First-principles data

PET-OMAD-S (machine-learned potential) run on RuB₂ (space group Pmmn), (100) surface, 4.3 Å film finished: surface energy σ = 2.90 J/m^2
WC run on Ti₂GaAl (space group Pmmm), (110) surface, 9.3 Å film (remark: doubtful: it includes the strain energy of another functional's geometry) finished: surface energy σ = 1.81 J/m^2
PBE run on PtPdSi₂ (space group Pmc2₁), (010) surface, 17.8 Å film (remark: doubtful: it includes the strain energy of another functional's geometry) finished: surface energy σ = 1.96 J/m^2
r2SCAN run on B2 RuAl (space group Pm-3m), (110) surface, 16.8 Å film finished: surface energy σ = 2.47 J/m^2
MACE-MPA-0+D3(BJ) (machine-learned potential) run on zinc-blende HgS, (110) surface, 4.2 Å film finished: surface energy σ = 0.30 J/m^2
rSCAN run on ε-In₂S₃, (0001) surface, 5.9 Å film (remark: doubtful: it includes the strain energy of another functional's geometry) finished: surface energy σ = 0.34 J/m^2
SevenNet-l3i5 (machine-learned potential) run on Mo₃CrN₄ (space group P3̄m1), (101̄0) surface, 4.9 Å film finished: surface energy σ = 1.13 J/m^2
PBEsol run on AlN (space group F-43m), (110) surface, 6.2 Å film finished: surface energy σ = 2.42 J/m^2
SevenNet-l3i5 (machine-learned potential) run on Al5GaSb6 (space group Cm), (010) surface, 19.8 Å film finished: surface energy σ = 0.48 J/m^2
SevenNet-l3i5 (machine-learned potential) run on In₄NP₃ (space group R3m), (112̄0) surface, 8.1 Å film finished: surface energy σ = 0.46 J/m^2
PET-OMAD-S (machine-learned potential) run on body-centered cubic Nb, (001) surface, 14.7 Å film finished: surface energy σ = 2.43 J/m^2; vs experiment: Nb (Im-3m): mean surface energy 2.1 J/m² (high temperature, near melting point)
PBE run on ZrTiO₄ (space group I4̄m2), (100) surface, 3.9 Å film (remark: doubtful: it includes the strain energy of another functional's geometry) finished: surface energy σ = 0.55 J/m^2
PBEsol run on L21 ScCu₂In, (110) surface, 8.9 Å film finished: surface energy σ = 1.51 J/m^2
PBE run on HfTiO₄ (space group P2/c), (001) surface, 7.7 Å film finished: surface energy σ = 1.06 J/m^2
PET-OMat-S (machine-learned potential) run on TaAl (space group Cmmm), (010) surface, 10.5 Å film finished: surface energy σ = 1.88 J/m^2
PBEsol run on TaW₂ (space group Fmmm), (001) surface, 20.3 Å film finished: surface energy σ = 3.50 J/m^2
PBE+rVV10L run on RuCuAl₄ (space group P4/nmm), (100) surface, 10.3 Å film (remark: doubtful: it includes the strain energy of another functional's geometry) finished: surface energy σ = 1.53 J/m^2
MACE-MPA-0 (machine-learned potential) run on MoGeSi (space group I4mm), (110) surface, 9.3 Å film finished: surface energy σ = 1.55 J/m^2
PBE run on phenacite-type Ge₃N₄, (0001) surface, 7.8 Å film finished: surface energy σ = 1.93 J/m^2
PBEsol run on TaSnS₂ (space group P6₃/mmc), (112̄0) surface, 4.9 Å film finished: surface energy σ = 1.23 J/m^2
PBEsol run on InGaO₃ (space group R3̄), (0001) surface, 9.4 Å film finished: surface energy σ = 1.17 J/m^2
PBEsol run on WCuAl₄ (space group Cmme), (110) surface, 4.5 Å film finished: surface energy σ = 1.55 J/m^2
r2SCAN run on ScTaFeCo (space group P4mm), (110) surface, 4.3 Å film (remark: doubtful: it includes the strain energy of another functional's geometry) finished: surface energy σ = 2.05 J/m^2
PBEsol run on L11 NiCu, (112̄0) surface, 3.7 Å film finished: surface energy σ = 2.38 J/m^2
PBEsol run on Fe₂Ni (space group P3̄m1), (101̄1) surface, 4.0 Å film finished: surface energy σ = 2.37 J/m^2
PBE+D3(BJ) run on AgCuIn₄ (space group I422), (100) surface, 10.2 Å film (remark: doubtful: it includes the strain energy of another functional's geometry) finished: surface energy σ = 0.89 J/m^2
PET-MAD-S 1.6 (machine-learned potential) run on tetragonal WSi₂, (110) surface, 4.5 Å film finished: surface energy σ = 2.32 J/m^2
PET-OMat-S (machine-learned potential) run on TiNi₃Al₂ (space group P3̄m1), (112̄0) surface, 8.2 Å film finished: surface energy σ = 1.65 J/m^2
TPSS run on rutile ZnF₂ (space group P4₂/mnm), (110) surface, 6.8 Å film (remark: doubtful: it includes the strain energy of another functional's geometry) finished: surface energy σ = 0.31 J/m^2
PET-OMat-S (machine-learned potential) run on Al₄P₂AsSb (space group R3m), (112̄0) surface, 4.1 Å film finished: surface energy σ = 0.53 J/m^2
PBE run on fcc Hf, (110) surface, 4.7 Å film (remark: doubtful: it includes the strain energy of another functional's geometry) finished: surface energy σ = 1.92 J/m^2
PBEsol run on β-GaAlO₃ (space group C2/m), (100) surface, 11.8 Å film (remark: doubtful: it includes the strain energy of another functional's geometry) finished: surface energy σ = 0.97 J/m^2